Within ωB97M-V/C-PCM//B3LYP-D4, the NH3-promoted aqueous-phase hydrolysis of the Ge-Si linkage in the Ge(SiH3)2(OH)-SiH3 cluster representing SiGe (3 added explicit waters, c(etchant) = 1 mol/L, along the associative path) (remark: this method missed its lab check; the change with temperature is unreliable; ωB97M-V's barriers for Ge and SiGe are far above those from measured etch rates) is found to have a decadic logarithm of the Eyring–Polanyi rate per bond in s⁻¹ at 80 °C with etchant at 1 mol dm⁻³ of -8.0.